Computed values

Si4C (I41/amd), As substituting for Si (next to 2 C), 1 in 40 by GGA-PBEsol => density of states within about 0.4 eV of the Fermi level 0.145 states/eV per atom
Pd2AgZn (P4/mmm), neutral Ag vacancy, 32-atom cell by LDA (VWN) => density of states within about 0.4 eV of the Fermi level 0.274 states/eV per atom
Cr23C6 (Fm-3m), Li substituting for Cr (12-fold site), 1 in 23 by vdW-DF3-opt2 => density of states within about 0.4 eV of the Fermi level 0.801 states/eV per atom
PtNi2Cu3Al6 (I4mm), In substituting for Al (next to 6 Al, 2 Cu, 4 Ni and 2 Pt), 16.7% In by r²SCAN => density of states within about 0.4 eV of the Fermi level 0.266 states/eV per atom
ordered TaMoSe3.5Te0.5 (Pm, no. 6) by rVV10 => density of states within about 0.4 eV of the Fermi level 0.614 states/eV per atom
BaMg2Ga6 (Immm, no. 71) by SOGGA => density of states within about 0.4 eV of the Fermi level 0.335 states/eV per atom
Ti5MoC4Si2 (P3m1, no. 156), Ga_Si center (next to 3 Mo and 3 Ti), 1 in 8 by HSE => density of states within about 0.4 eV of the Fermi level 0.237 states/eV per atom
MgZnLa2Sn2 (Immm) by r²SCAN => density of states within about 0.4 eV of the Fermi level 0.461 states/eV per atom, shear modulus (Hill average) 33.75 GPa, Young's modulus (Hill average) 83.99 GPa, energy of mixing from MgLaSn and ZnLaSn in the I4/mmm structure -0.068 meV/atom, Poisson's ratio (Hill average) 0.244, longitudinal speed of sound in a polycrystal 4.060 km/s